First-principles data

Compound; Space group; System; Theory; Remark; Energy of substitution [eV]
CsCl-type ruthenium monosilicide; No. 221; point defect W_Si, 1/16 substitution; WC; doubtful: it includes the strain energy of another functional's geometry; 2.96
TaWS4; R3m; Bi substituting for S (site 4 of 4), 1 in 16; rev-vdW-DF2; doubtful: it includes the strain energy of another functional's geometry; 2.63
GeNaO5Sb; No. 15; point defect Al_Ge, 1/6 substitution; r2SCAN meta-GGA; doubtful; -1.01
IrSiTa; No. 62; point defect Zr_Ta, 1/8 substitution; TM; doubtful: it includes the strain energy of another functional's geometry; -0.89